DFT results

DFT (r2SCAN) predicts that SrCuMnSe3 (P2_1/m, #11) has a DOS near EF (about ±0.4 eV) of 0.451 states/eV per atom, a spin polarization around the Fermi energy of 75.53 % and a largest on-site spin moment of 4.160 μ_B.